Calculated properties

DFT-HSE06 predicts that P replacing O in monoclinic HfO2 (O_3c site, defect charge +1, P relaxed to an interstitial-like position next to the vacated site) has a P–Hf distance for the 3rd nearest Hf atom among the neighbors of P and of its initial site of 2.53 angstrom, a P–Hf bond-stretching force constant (3rd closest Hf atom among the neighbours of P and of its original site) of 6.9 eV/Å², a phosphorus–oxygen separation (2nd closest O atom neighbouring P or its initial position) of 2.58 angstrom, a P–O bond-stretching force constant k (2nd closest O among the neighbours of P and of its original site) of 1.2 eV/Å², a P–O distance for the 3rd nearest O atom among the neighbors of P and of its initial site of 3.06 angstrom and a P–O bond-stretching force constant (3rd closest O atom among the neighbours of P and of its original site) of 1.4 eV/Å².